{"compound": "alpha-quartz silicon(IV) oxide", "space_group": "#154", "system": "complex formed by a missing O atom and a substitutional Zr impurity at the Si site, q = +2", "method": "DFT-r2SCAN", "net atomic charge from Bader analysis for one O atom 4.7 Å from the center of the defect [e]": -1.65, "net atomic charge from Bader analysis for one O atom 4.9 Å from the center of the defect [e]": -1.62, "net atomic charge from Bader analysis for one O atom 5.0 Å from the center of the defect [e]": -1.61, "average net Bader charge of 2 silicon atoms at a distance of 5.8 Å from the defect centre [e]": 3.21, "net atomic charge from Bader analysis for one O atom 7.2 Å from the center of the defect [e]": -1.61}